DFT results

At the DFT (r2SCAN) level, tetragonal FeAlGe in I4mm, No. 107 shows a density of 6.57 g/cm³, an energy above competing phases of 122 meV/atom, a cohesive energy of 4.09 eV/atom and a states at Fermi level of 0.23 per eV per atom.

At the r2SCAN+rVV10 level, monoclinic iridium diphosphide in P2_1/c, No. 14 shows a density of 9.28 g/cm³, an energy above competing phases of -146 meV/atom and a cohesive energy of 5.71 eV/atom. In experiments on it, the density is 9.25 g/cm³ (arsenopyrite, 298 K).